DFT results

- ZrAuCu2Ni2 in Imm2: r2SCAN formation energy referenced to the F-43m phases of ZrAuCu4 and ZrAuNi4 6.298 meV per atom